First-principles data

* RuGa₂ (space group Fddd), pressure: 1.5 GPa: HSE06 hybrid DFT calculated Eg^dir 1.532 eV
* GeSi₃ (space group Pmmn): AM05 calculated Eg^dir 0.629 eV